With r2SCAN, we obtain for KIr2Si2 (I4/mmm) a volume of 18.6 Å³/atom.

Calculations on rhombohedral Lu₂PS (R3̄m) with r2SCAN yield a volume of 20.2 Å³/atom.